At the r2SCAN+rVV10 level, ML GeTe (structure type: SnS) (coherent polarization switching at fixed lattice, s = path length over all atoms) (remark: not checked against measurements) shows a polar displacement of the metal atoms along the armchair direction at s = 0.08 Å of 0.30 Å, a polar displacement of the metal atoms along the armchair direction at s = 0.17 Å of 0.24 Å, a polar displacement of the metal atoms along the armchair direction at s = 0.25 Å of 0.17 Å, a polar displacement of the metal atoms along the armchair direction at s = 0.34 Å of 0.09 Å and a polar displacement of the metal atoms along the armchair direction at s = 0.45 Å of 0.00 Å.